Simulation summary

formula	system	theory	remark	initial-state part of the S 2p3/2 shift (relative to S bonded to O and 2 Cl in gaseous SOCl2) [eV]
α-cristobalite SiO2(101) with 2.4 OSiMe3 and 2.4 OH per nm²	S atom (in Cl2OS; bonded to O and 2 Cl, and to C of the surface) of reacted SOCl2 (turned into CH3Cl2OS (with CH3 from the slab, on Si)), coverage 0.61 per nm²	r2SCAN ΔSCF on r2SCAN+rVV10 geometries	not checked against measurements; one of several forms of this termination; other products may be lower	-1.21